{"formula": "GeSi₃", "sg": "#115", "case": "Sr at the Ge position, ordered phase of the alloy", "xc": "DD-RSH-CAM", "remark": "a charge may not be stable; this method missed its lab check", "(-1/-2) CTL below the CBM [eV]": 0.11}
{"formula": "Ga diffusion in fcc Cu along the Σ3 (111) symmetric tilt grain boundary with tilt axis [1-10]", "xc": "RPBE", "remark": "the same calculation in r2SCAN missed its lab check", "migration energy of the Ga–vacancy pair on Cu sites along [1-10] [eV]": 0.69, "migration energy of the Ga–vacancy pair on Cu sites along [11-2] [eV]": 0.69}
{"formula": "amorphous Al2O3 on amorphous InGaZnO4", "case": "Zn atom (bonded to 4 O at 1.97 to 2.03 Å; 1.9 Å from the defect's centre; 4.1 Å into the amorphous InGaZnO4 from the interface) at an O vacancy (charge +2; 3.9 Å into the amorphous InGaZnO4 from the interface) in a stack", "xc": "PBEsol ΔSCF on HSE06 geometries", "remark": "atoms' shifts narrowly missed their lab check; one small model of the interface; includes a wider rearrangement of the stack; an unsure alignment", "Zn 2p chemical shift from the average binding energy in the bulk-like region of the amorphous InGaZnO₄ in the absence of the defect [eV]": 0.52, "initial-state part of ΔEB(Zn 2p) w.r.t. the mean EB of interior sites in amorphous InGaZnO₄ with the defect absent [eV]": 0.59, "Zn 2p binding energy shift arising from final-state effects, relative to the average line inside the amorphous InGaZnO₄ in the absence of the defect [eV]": -0.07}
{"formula": "initially clean Mo(100) with 10.1 F atoms added per nm²", "case": "recoil ejection of F from the surface, outermost surface F, 2-fold coordinated to Mo, one run after a 5.968 eV kick straight out along the normal, lateral cell area 0.79 nm², 0 K", "xc": "r2SCAN molecular dynamics", "potential energy gain after 7.12 fs [eV]": 1.01, "potential energy gain after 15.32 fs [eV]": 2.54, "potential energy gain after 23.57 fs [eV]": 3.57, "potential energy gain after 35.72 fs [eV]": 4.38, "potential energy gain after 50.2 fs [eV]": 4.72, "potential energy gain after 63.61 fs [eV]": 4.84}
{"formula": "hydroxylated α-Al₂O₃(1-102) with terminal and bridging OH densities of 4.1 and 4.1 nm⁻²", "case": "band of the bend of OH bonded to three Al (mixed with the Al-O stretch of O bonded to three Al and Hf; the 4th highest in wavenumber of 4 such; one mode per cell) at the reacting site after the step O-H* + HfCl4 → O-HfCl3* + HCl, cell area 1.2 nm²", "xc": "DFT (PBEsol)", "remark": "not checked against measurements; the product may have lower forms; less sure, as it couples to atoms that were held; rough, from few k-points", "integrated IR absorption intensity per cell, summed over both in-plane polarisations [km/mol]": 200}
{"formula": "gaseous Sn(OH)(iPr-amd)", "case": "name: (N,N'-diisopropylacetamidinato)(hydroxo)tin", "xc": "ωB97X-D3(BJ)", "Hirshfeld charge q(Sn) [e]": 0.35, "sum of Hirshfeld atomic charges over the OH ligand [e]": -0.30, "Hirshfeld charge on the N,N'-di(propan-2-yl)ethanimidamidato ligand [e]": -0.05}
{"formula": "amorphous In-Ga-Zn-O (In:Ga:Zn = 3:1:1)", "case": "Ga atom (bonded to 4 O; 3.90 Å from the defect) at an O vacancy holding one H (charge +1; as H on metal; the missing O was bonded to 4 In; nearest metals In at 2.1 Å, In at 2.2 Å, In at 2.6 Å, In at 2.6 Å and In at 3.7 Å)", "xc": "r2SCAN meta-GGA", "remark": "such values missed their lab check; a learned potential made the glass; the sign means little, as η is near 1", "⁷¹Ga C_Q [MHz]": -24.9, "quadrupole asymmetry parameter η": 0.91}
{"formula": "(NH₂ + H)/GaN(10-10) at full coverage (one NH₂ atop each surface Ga, one H atop each surface N)", "case": "band of the N-H stretch of hydrogen-bonded NH bonded to Ga and Hf (one mode per cell) at the reacting site after the step N-H* + HfCl4 → N-HfCl3* + HCl, cell area 1.0 nm²", "xc": "DFT (PBEsol)", "remark": "not checked against measurements; the product may have lower forms", "surface-normal component of the infrared intensity per cell [km/mol]": 13}
{"formula": "Mn5 cluster adsorbed on clean NiAl(110)", "case": "lowest-energy structure found, unreacted with the surface", "xc": "r2SCAN+rVV10", "remark": "this method missed its lab check", "cluster binding energy per atom vs. separated adatoms on the surface (positive = bound) [eV]": 0.15, "detachment energy of one atom to an isolated adatom [eV]": 0.43, "Eb = (E_slab + n E_atom − E_cluster/slab)/n [eV]": 3.06, "energy to split into supported clusters of 3 and 2 atoms [eV]": 0.53}
{"formula": "O-site Cl dopant in a-InGaZnO₄", "case": "mean of the values at the individual sites", "xc": "HISS", "remark": "a learned potential made the glass; not checked against measurements; a lower hop is often missed; one hop doesn't show how mobile it is", "lowest single-hop migration barrier of Cl, charge +1 [eV]": 1.98}
{"formula": "ZrHfO₄", "sg": "#7", "case": "C at the O position paired with La at the Hf position, polar orthorhombic phase, Hf and Zr in alternate (001) planes, charge -1, on the O site with 2 Hf at 2.12 to 2.24 Å and 2 Zr at 2.15 to 2.26 Å, atom: C with 1 O at 1.55 Å, 2 Zr at 2.12 to 2.36 Å, 1 Hf at 2.13 Å and 1 La at 2.47 Å, part of the defect", "xc": "r2SCAN meta-GGA", "ground-state partial charge on carbon from Bader analysis [e]": -0.96}
{"formula": "monoclinic ZrO₂", "case": "La at the Zr position, overall spin moment 3 μB when the defect charge is +2, 2 μB when it is +1", "xc": "DD-r2SCAN", "remark": "the same atoms are lower as another defect; the host also self-traps holes; from an extrapolated curve; such barriers missed their lab check, and real ones can be far lower", "classical thermal barrier for hole capture from the 1D configuration-coordinate model, starting charge state +1 [eV]": 0.04, "Eb (Marcus), hole capture, q = +1 [eV]": 0.05}